compound	symmetry	functional	remark	energy relative to the P63/mmc structure [meV/atom]
BN	Fmm2	LDA (VWN)	doubtful: it includes the strain energy of another functional's geometry	0.22
bcc tin	Im-3m, No. 229	MACE-MPA-0 (machine-learned potential)	-	80.75
boron phosphide	Fmm2, No. 42	PBEsol	doubtful: it includes the strain energy of another functional's geometry	7.61
tetragonal strontium titanate	-	PBE	-	-38.41